formula  case  method  remark  result
4-atom Ag cluster on Si(100)-(2×1):H with one H on each dimer atom  lowest-energy geometry found, no chemical reaction with the support  DFT (PBEsol)  the same calculation in r2SCAN+rVV10 missed its lab check; rests on an intact structure that is metastable against reacting with the surface; the flat form isn't level  binding energy per atom against isolated adatoms (positive if bound) 0.45 eV; energy to detach one atom as an isolated adatom 0.83 eV; energy per atom relative to the bulk metal 1.13 eV; binding energy per atom against free atoms (positive if bound) 1.96 eV; energy to split into adsorbed clusters of 2 and 2 atoms 0.80 eV
SiO2 with an amorphous structure  one CO molecule, TS geometry at one supercell's bottleneck, ringed by 9 Si and 9 O atoms and centred 2.56 Å from the nearest atom of the empty host, with a closest C–O contact of 2.74 Å  r2SCAN+rVV10  a learned potential made the glass  Bader charge of the molecule -0.01 e; bond length in the molecule 1.136 Å; largest displacement of an atom of the glass 0.20 Å; strain energy of the glass 0.06 eV
single gas-phase pair of neutral Tc and Ba atoms  lowest state found, positive when the dipole vector (− to +) points toward Ba  scalar-relativistic r2SCAN  -  dipole moment (1.4 Å apart) 0.18 D; dipole moment (1.5 Å apart) 0.38 D; dipole moment (1.6 Å apart) 0.71 D; dipole moment (1.8 Å apart) 1.64 D; dipole moment (2 Å apart) 2.74 D; dipole moment (2.2 Å apart) 5.95 D
O interstitial at the asymmetric 86° (8 -9 1 5)/(4 -3 -1 -15) grain boundary in hcp Ru  ML-potential energy ranking 136 of 143 (1 = lowest energy), solute loading 0.97 atoms per nm²  r2SCAN meta-GGA  -  shortest O-Ru distance 1.89 Å; Bader charge of the O solute -0.99 e; Voronoi volume of the O solute 10.1 Å³